Simulation summary

Calculations on Si-N bond breaking in silicon nitride (modeled by the cluster Si(NHSiH$_3$)(NH$_2$)$_2$-NH$_2$) by an aqueous etchant of HF plus HCl (associative reaction path, 1 M etchant as a preformed complex, 3 added explicit waters) with LC-ωPBE-D3(BJ)/SMD//B3LYP-D4 (remark: this method missed its lab check) yield a Gibbs energy of the reactant complex relative to the separated reactants (25 °C) of -43.0 kJ/mol, a Gibbs energy of the first transition state relative to the separated reactants (Si-O forms, 25 °C) of -24.9 kJ/mol, a Gibbs energy of the first intermediate relative to the separated reactants (adduct, 25 °C) of -52.4 kJ/mol, a Gibbs energy of the second intermediate relative to the separated reactants (adduct, 25 °C) of -57.4 kJ/mol, a Gibbs energy of the third intermediate relative to the separated reactants (adduct, 25 °C) of -91.7 kJ/mol and a Gibbs energy of the fourth intermediate relative to the separated reactants (adduct, 25 °C) of -94.0 kJ/mol.
Calculations on Si-Si bond oxidation by H$_2$O$_2$ in water (silicon cluster model SiH(SiH$_3$)$_2$-SiH$_3$) (stepwise oxidation mechanism, 6 additional explicit waters, etchant concentration 1 mol/L) with ωB97M-V/C-PCM//B3LYP-D4 (remark: this method missed its lab check) yield a Gibbs energy of the reactant complex relative to the separated reactants (25 °C) of 38.8 kJ/mol, a Gibbs energy of the first transition state relative to the separated reactants (Si-O forms and 2 H transfers, 25 °C) of 107.7 kJ/mol, a Gibbs energy of the intermediate relative to the separated reactants (with the bond whole, 25 °C) of 99.8 kJ/mol, a Gibbs energy of the second transition state relative to the separated reactants (Si-O forms, Si-Si breaks, O-O breaks and H transfer, 25 °C) of 129.4 kJ/mol and a Gibbs energy of the product complex relative to the separated reactants (25 °C) of -445.9 kJ/mol.
Calculations on the breaking of the Si–O bond of Si(OH)$_2$–O by water, with NH$_3$ as helper, in aqueous solution, in the Si(OH)$_2$O(SiH$_2$O)$_4$ ring representing SiO$_2$ (explicit solvation by 3 further H2O, 1 mol dm⁻³ etchant, by an associative mechanism) with LC-ωPBE-D3(BJ)/SMD//B3LYP-D4 (remark: this method missed its lab check) yield a Gibbs energy of the reactant complex relative to the separated reactants (25 °C) of -2.1 kJ/mol, a Gibbs energy of the first transition state relative to the separated reactants (Si-O forms and H transfer, 25 °C) of 41.8 kJ/mol, a Gibbs energy of the intermediate relative to the separated reactants (adduct, 25 °C) of 33.2 kJ/mol, a Gibbs energy of the second transition state relative to the separated reactants (Si-O breaks, 25 °C) of 57.8 kJ/mol and a Gibbs energy of the product complex relative to the separated reactants (25 °C) of 11.9 kJ/mol.
With ωB97M-V/C-PCM//B3LYP-D4, we obtain for OH⁻-induced splitting of InCl$_2$(H$_2$O)-OIn(OH)$_2$(H$_2$O) (In$_2$O$_3$ model cluster) at its In–O bond under aqueous conditions (microsolvated by 3 additional H2O, c(etchant) = 1 mol/L, bond hydrolysis) (remark: this method missed its lab check; includes the metal's uptake of water; the metal may hold too few waters; forms with a further bridge, which can be much lower, were left out) a Gibbs energy of the reactant complex relative to the separated reactants (25 °C) of -127.8 kJ/mol, a Gibbs energy of the transition state relative to the separated reactants (In-O breaks, 25 °C) of -94.8 kJ/mol and a Gibbs energy of the product complex relative to the separated reactants (25 °C) of -98.0 kJ/mol.
Calculations on the aqueous cleavage of the W-O bond of WO2(OH)-OWO2OH (a cluster model of WO3) by HF (3 further explicit waters, etchant at 1 mol/L, a path on which the metal first binds the new group) with LC-ωPBE-D3(BJ)/SMD//B3LYP-D4 (remark: this method missed its lab check; includes the metal's uptake of water; the metal may hold too few waters; forms with a further bridge, which can be much lower, were left out) yield a Gibbs energy of the reactant complex relative to the separated reactants (25 °C) of -21.4 kJ/mol, a Gibbs energy of the first intermediate relative to the separated reactants (with the bond whole and a new group other than water on the metal, 25 °C) of -63.0 kJ/mol, a Gibbs energy of the second transition state relative to the separated reactants (H transfer, 25 °C) of -11.2 kJ/mol, a Gibbs energy of the second intermediate relative to the separated reactants (with the bond whole and a new group other than water on the metal, 25 °C) of -41.2 kJ/mol and a Gibbs energy of the third transition state relative to the separated reactants (W-O breaks, 25 °C) of -15.3 kJ/mol.
Calculations on the aqueous-phase hydrolysis of the Si-O linkage by water in the Si(OH)F$_2$-OSiH$_3$ cluster representing SiO$_2$ (associative path, 1 extra explicit water, pure water) with DLPNO-CCSD(T)/CBS//B3LYP-D4 plus ωB97M-V/SMD solvation (remark: this method missed its lab check) yield a Gibbs energy of the reactant complex relative to the separated reactants (25 °C) of 12.5 kJ/mol, a Gibbs energy of the first transition state relative to the separated reactants (Si-O forms, 25 °C) of 34.4 kJ/mol, a Gibbs energy of the first intermediate relative to the separated reactants (adduct, 25 °C) of 34.7 kJ/mol, a Gibbs energy of the second transition state relative to the separated reactants (H transfer, 25 °C) of 76.1 kJ/mol, a Gibbs energy of the second intermediate relative to the separated reactants (adduct, 25 °C) of 68.4 kJ/mol and a Gibbs energy of the third intermediate relative to the separated reactants (adduct, 25 °C) of 50.3 kJ/mol.
Calculations on the aqueous-phase Si–N bond cleavage of Si(OSiH$_3$)$_2$(NH$_2$)–NHSiH$_3$ (silicon oxynitride cluster) by HF$_2$⁻ in the presence of NH$_4$⁺ (associative reaction path, 1 M etchant as a preformed complex, 3 added explicit waters) with LC-ωPBE-D3(BJ)/SMD//B3LYP-D4 (remark: this method missed its lab check) yield a Gibbs energy of the reactant complex relative to the separated reactants (25 °C) of 21.4 kJ/mol, a Gibbs energy of the first transition state relative to the separated reactants (Si-F forms, 25 °C) of 28.0 kJ/mol, a Gibbs energy of the first intermediate relative to the separated reactants (adduct, 25 °C) of -22.0 kJ/mol, a Gibbs energy of the second transition state relative to the separated reactants (Si-F forms, 25 °C) of 13.5 kJ/mol, a Gibbs energy of the second intermediate relative to the separated reactants (adduct, 25 °C) of -18.4 kJ/mol and a Gibbs energy of the third transition state relative to the separated reactants (H transfer, 25 °C) of -21.1 kJ/mol.
Calculations on Si–Si bond rupture on H₂O attack in aqueous medium (silicon represented by the cluster SiF$_3$–SiH(SiH$_3$)$_2$) (associative mechanism, in pure water, 3 extra water molecules treated explicitly) with r2SCAN-D4/SMD//B3LYP-D4 (remark: this method missed its lab check) yield a Gibbs energy of the reactant complex relative to the separated reactants (25 °C) of 19.1 kJ/mol, a Gibbs energy of the first transition state relative to the separated reactants (Si-O forms, 25 °C) of 22.9 kJ/mol, a Gibbs energy of the first intermediate relative to the separated reactants (adduct, 25 °C) of 3.3 kJ/mol, a Gibbs energy of the second transition state relative to the separated reactants (Si-O forms, 25 °C) of 37.5 kJ/mol, a Gibbs energy of the second intermediate relative to the separated reactants (adduct, 25 °C) of 22.8 kJ/mol and a Gibbs energy of the third transition state relative to the separated reactants (Si-O breaks and H transfer, 25 °C) of 33.1 kJ/mol.
With LC-ωPBE-D3(BJ)/SMD//B3LYP-D4, we obtain for aqueous-phase silicon–nitrogen bond scission by H$_3$PO$_4$ with H$_3$O⁺ participation in silicon oxynitride modeled as the Si(OSiH$_3$)$_2$(NH$_2$)-NHSiH$_3$ cluster (associative reaction path, 1 M etchant as a preformed complex, 3 added explicit waters) (remark: this method missed its lab check) a Gibbs energy of the reactant complex relative to the separated reactants (25 °C) of -18.1 kJ/mol, a Gibbs energy of the first transition state relative to the separated reactants (Si-O forms, 25 °C) of -6.4 kJ/mol, a Gibbs energy of the first intermediate relative to the separated reactants (adduct, 25 °C) of -26.7 kJ/mol, a Gibbs energy of the second transition state relative to the separated reactants (H transfer, 25 °C) of -23.7 kJ/mol, a Gibbs energy of the second intermediate relative to the separated reactants (adduct, 25 °C) of -49.0 kJ/mol and a Gibbs energy of the third transition state relative to the separated reactants (Si-N breaks, 25 °C) of -25.3 kJ/mol.
With ωB97M-V/SMD//B3LYP-D4, we obtain for the aqueous cleavage of the Si-O bond of Si(SiH3)3-OH (a cluster model of silicon) by water (helped by H3PO4) (with 3 extra water molecules treated explicitly, 1 mol L⁻¹ etchant, direct pathway involving no adduct) (remark: this method missed its lab check) a Gibbs energy of the reactant complex relative to the separated reactants (25 °C) of 17.1 kJ/mol, a Gibbs energy of the transition state relative to the separated reactants (Si-O forms, Si-O breaks and 2 H transfers, 25 °C) of 73.2 kJ/mol and a Gibbs energy of the product complex relative to the separated reactants (25 °C) of 19.1 kJ/mol.
Calculations on the splitting of In(OH)$_2$(H$_2$O)-OIn(OH)$_2$(H$_2$O) (In$_2$O$_3$ model cluster) at the In–O bond by H$_2$O$_2$ (its O–O bond remaining unbroken) under aqueous conditions (pathway with the entering group first bound to the metal, at 1 M etchant with 3 more explicit waters) with r2SCAN-D4/SMD//B3LYP-D4 (remark: this method missed its lab check; includes the metal's uptake of water; the metal may hold too few waters; forms with a further bridge, which can be much lower, were left out) yield a Gibbs energy of the reactant complex relative to the separated reactants (25 °C) of -60.6 kJ/mol, a Gibbs energy of the first transition state relative to the separated reactants (In-O forms and H transfer, 25 °C) of -46.8 kJ/mol, a Gibbs energy of the intermediate relative to the separated reactants (with the bond whole and a new group other than water on the metal, 25 °C) of -69.8 kJ/mol, a Gibbs energy of the second transition state relative to the separated reactants (In-O breaks, 25 °C) of -32.8 kJ/mol and a Gibbs energy of the product complex relative to the separated reactants (25 °C) of -43.5 kJ/mol.
With ωB97M-V/C-PCM//B3LYP-D4, we obtain for the wet chemical oxidation of the Si-Ge bond in SiGe (cluster model Si(GeH$_3$)$_3$-GeH$_3$) by ClO⁻ in water (single-step oxidation in 1 M etchant, 3 extra water molecules treated explicitly) (remark: this method missed its lab check) a Gibbs energy of the reactant complex relative to the separated reactants (25 °C) of 39.9 kJ/mol, a Gibbs energy of the transition state relative to the separated reactants (Si-O forms, Ge-O forms, Si-Ge breaks and O-Cl breaks, 25 °C) of 67.2 kJ/mol and a Gibbs energy of the product complex relative to the separated reactants (25 °C) of -353.4 kJ/mol.
Calculations on the aqueous cleavage of the Si-C bond of Si(OH)2-CH2 in the ring Si(OH)2CH2(SiH2CH2)2 (a cluster model of SiC or SiCO) by HF2⁻ (3 further explicit waters, etchant at 1 mol/L, associative path) with ωB97M-V/C-PCM//B3LYP-D4 (remark: this method missed its lab check) yield a Gibbs energy of the reactant complex relative to the separated reactants (25 °C) of 15.9 kJ/mol, a Gibbs energy of the first transition state relative to the separated reactants (Si-F forms, 25 °C) of 78.9 kJ/mol, a Gibbs energy of the intermediate relative to the separated reactants (adduct, 25 °C) of 54.4 kJ/mol, a Gibbs energy of the second transition state relative to the separated reactants (Si-C breaks and 3 H transfers, 25 °C) of 150.4 kJ/mol and a Gibbs energy of the product complex relative to the separated reactants (25 °C) of -76.9 kJ/mol.
Calculations on the aqueous oxidation of the Si-H bond of Si(OSiH3)3-H (a cluster model of silicon's native oxide) by Br2 (3 further explicit waters, etchant at 1 mol/L, one-step oxidation) with ωB97M-V/SMD//B3LYP-D4 (remark: this method missed its lab check) yield a Gibbs energy of the reactant complex relative to the separated reactants (25 °C) of 33.8 kJ/mol, a Gibbs energy of the transition state relative to the separated reactants (Si-O forms, H-Br forms, Si-H breaks and Br-Br breaks, 25 °C) of 63.9 kJ/mol and a Gibbs energy of the product complex relative to the separated reactants (25 °C) of -225.4 kJ/mol.
Calculations on the wet-etch step in which H$_3$PO$_4$(aq) and H$_3$O⁺(aq) together cleave the B-O bond of B(OH)$_2$-OSi(OH)$_3$ (model cluster for borosilicate glass) (associative reaction path, 1 M etchant as a preformed complex, 3 added explicit waters) with PBE0-D3(BJ)/SMD//B3LYP-D4 (remark: this method missed its lab check) yield a Gibbs energy of the reactant complex relative to the separated reactants (25 °C) of 15.2 kJ/mol, a Gibbs energy of the first transition state relative to the separated reactants (B-O forms, 25 °C) of 51.3 kJ/mol, a Gibbs energy of the first intermediate relative to the separated reactants (adduct, 25 °C) of 35.5 kJ/mol, a Gibbs energy of the second intermediate relative to the separated reactants (adduct, 25 °C) of 58.5 kJ/mol and a Gibbs energy of the product complex relative to the separated reactants (25 °C) of 38.9 kJ/mol.
Calculations on acidic Ti–N hydrolysis of TiF$_3$-NH$_2$ (oxidized Ti nitride surface cluster) with H$_3$O⁺(aq) (microsolvated by 3 additional H2O, c(etchant) = 1 mol/L, bond hydrolysis) with ωB97M-V/SMD//B3LYP-D4 (remark: this method missed its lab check; includes the metal's uptake of water; the metal may hold too few waters) yield a Gibbs energy of the reactant complex relative to the separated reactants (25 °C) of -91.8 kJ/mol, a Gibbs energy of the transition state relative to the separated reactants (Ti-N breaks, 25 °C) of -31.3 kJ/mol and a Gibbs energy of the product complex relative to the separated reactants (25 °C) of -123.8 kJ/mol.